We ran derived from Berry phases for the Born charges (r²SCAN) on Ta2VO6 (P42/mnm) and found that its largest principal Born effective charge of Ta is 9.28 e.
We ran derived from Berry phases for the Born charges (r²SCAN) on Ta₂MoO₆ (P4₂/mnm, #136) and found that its largest principal Born effective charge of Ta is 10.83 e.